Computed values

With optB88-vdW, we obtain for MgIr2Ga2 (P4/mbm) a density of states within about 0.2 eV of the Fermi level of 0.251 states/eV per atom.